Computed values

formula  symmetry  system  method  remark  defect formation energy [eV]
CsCuF3  I4/mcm, #140  neutral H(i), 30-site supercell, all Δμ = 0 relative to the elemental phases  r²SCAN+SOC  doubtful: it includes the strain energy of another functional's geometry  0.02
Pb2AsI  R3m, #160  neutral V(I), 28-site supercell, all Δμ = 0 relative to the elemental phases  r²SCAN+SOC  doubtful: it includes the strain energy of another functional's geometry  1.93
ZrInSb2  Amm2, #38  neutral Zr(Sb) (5-fold site), 24-site supercell, all Δμ = 0 relative to the elemental phases  GGA-PBEsol  -  1.92
TiMnAl2  P4/mmm, #123  neutral V(Ti), 32-site supercell, all Δμ = 0 relative to the elemental phases  MACE-MPA-0 (machine-learned potential)  -  1.99
SrB2MnO6  R-3  neutral Mn interstitial, 40-atom cell, from the pure elements  HSE06  doubtful: it includes the strain energy of another functional's geometry  0.02
In3Ga2Al2As7  P1, #1  neutral V(In) (site 1 of 3), 28-site supercell, all Δμ = 0 relative to the elemental phases  r²SCAN  doubtful  3.80
Sc5AlN6  P-3m1, #164  neutral V(N) (site 3 of 3), 48-site supercell, all Δμ = 0 relative to the elemental phases  MACE-MPA-0 (machine-learned potential)  -  3.40
Li4Cl3Br  Pm-3m, #221  neutral V(Li) (next to 6 Cl), 32-site supercell, all Δμ = 0 relative to the elemental phases  GGA-PBEsol  -  4.70
PuB2C  R-3m, #166  neutral V(Pu) (15-fold site), 24-site supercell, all Δμ = 0 relative to the elemental phases  GGA-PBEsol  -  5.11
Ir7In  Fm-3m  neutral In vacancy, 32-atom cell, In-rich  LAK  doubtful: it includes the strain energy of another functional's geometry  0.42
CsRbMg2Bi2  P4mm, #99  neutral V(Bi) (site 1 of 2), 24-site supercell, all Δμ = 0 relative to the elemental phases  r²SCAN+D3(BJ)-ATM  -  3.45
Ba3In4Ge2  C2/m  neutral In interstitial, 27-atom cell, from the pure elements  r²SCAN  doubtful: it includes the strain energy of another functional's geometry  1.57
SrH4O2I2  C2/m, #12  neutral V(H), 27-site supercell, all Δμ = 0 relative to the elemental phases  HSE06  -  2.92
ZrNb5N6  R32, #155  neutral Nb(Zr), 48-site supercell, all Δμ = 0 relative to the elemental phases  HSE06  doubtful: it includes the strain energy of another functional's geometry  1.00
AuSn3Te4  R3m, #160  neutral Te(Sn) (site 1 of 3), 32-site supercell, all Δμ = 0 relative to the elemental phases  PET-MAD-S 1.6 (machine-learned potential)  -  1.10
Ti3RuCu2  P4/mmm, #123  neutral V(Ru), 24-site supercell, all Δμ = 0 relative to the elemental phases  N12  doubtful: it includes the strain energy of another functional's geometry  2.69
Nb4AsP3  Pc, #7  neutral V(Nb) (next to 2 As and 4 P), 32-site supercell, all Δμ = 0 relative to the elemental phases  LDA  doubtful: it includes the strain energy of another functional's geometry  4.54
CsB3H3  Fm-3m, #225  neutral Cu(i), 28-site supercell, all Δμ = 0 relative to the elemental phases  GGA-PBEsol  -  3.56
Hf5ZrRu6  Cmmm, #65  neutral Ru(Hf) (site 2 of 3), 36-site supercell, all Δμ = 0 relative to the elemental phases  BEEF-vdW  doubtful: it includes the strain energy of another functional's geometry  2.84
RbTlClBr  P4/mmm, #123  neutral V(Rb), 32-site supercell, all Δμ = 0 relative to the elemental phases  r²SCAN  -  4.62
Zr5N2  P-1, #2  neutral V(N), 28-site supercell, μ_N at the N-rich limit  GGA-PBEsol  -  4.23
MoBiO4  Pnc2, #30  neutral Bi(Mo), 24-site supercell, all Δμ = 0 relative to the elemental phases  HSE06  doubtful: it includes the strain energy of another functional's geometry  2.22
Sn3Ge7Si2  P3m1, #156  neutral Ge(Sn) (next to 1 Ge and 3 Sn), 36-site supercell, all Δμ = 0 relative to the elemental phases  GGA-PBEsol  -  -0.29
Ba3AuGa  Fmmm, #69  neutral V(Ga), 30-site supercell, all Δμ = 0 relative to the elemental phases  GGA-PBEsol  -  1.66
InScN2  Pmc2_1, #26  neutral V(In), 32-site supercell, all Δμ = 0 relative to the elemental phases  r²SCAN  -  6.67
Ba3ZnO4  R-3c, #167  neutral Zn(i), 32-site supercell, all Δμ = 0 relative to the elemental phases  r²SCAN  -  2.72
Cs2NbClI5  I4mm  neutral Cl vacancy, 36-atom cell, from the pure elements  r²SCAN  -  2.86
Ti2MoPd  Fm-3m, #225  neutral Pd(Ti), 32-site supercell, all Δμ = 0 relative to the elemental phases  PET-OMAD-S (machine-learned potential)  -  0.86
In3N2P  Cc, #9  neutral N(P), 36-site supercell, all Δμ = 0 relative to the elemental phases  LDA  doubtful: it includes the strain energy of another functional's geometry  0.39
Y8Sn5Bi  I-4  neutral Bi-on-Y antisite (site 1 of 2), 28-atom cell, from the pure elements  HSE06  doubtful: it includes the strain energy of another functional's geometry  1.74
Sc2In3GaN6  Pm  neutral In-on-Sc antisite (site 2 of 2), 24-atom cell, from the pure elements  LDA  doubtful: it includes the strain energy of another functional's geometry  4.32
MgCd2Cl6  -  neutral V(Cl) (next to 1 Cd and 2 Mg) in a sheet, 27-site supercell, all Δμ = 0 relative to the elemental phases  HSE06  -  3.67